{"formula": "amorphous InGaZnO4", "case": "O atom (bonded to 1 Ga and 2 Zn; 3.00 Å from the defect) at interstitial H (charge -1; as H on metal; nearest metals Zn at 1.7 Å, Ga at 1.7 Å, Zn at 2.7 Å, Ga at 3.2 Å and Ga at 3.2 Å)", "xc": "HSE06 on r²SCAN geometries", "remark": "such values missed their lab check; a learned potential made the glass; usually not the lowest form at this charge", "oxygen-17 quadrupolar coupling C_Q [MHz]": 5.64}